DFT results

| crystal | system | method | workfunction [eV] |
|---|---|---|---|
| Cl3V | 2D sheet, in-plane εxx = εyy = +4.5% | DFT (PBE) | 5.8 |